DFT results

Compound & Space group & System & Theory & Remark & Result \\
\hline
TiSn2Pt2Se10 & No. 156 & substitutional In impurity at the Pt site (site 1 of 2), 1-in-6 replacement & HSE06 & doubtful: it includes the strain energy of another functional's geometry & ΔE_sub 0.4 eV \\
Sc3Hf2Ti3N8 & No. 12 & - & BLYP & - & density of states within about 0.4 eV of the Fermi energy 0.355 states/eV per atom \\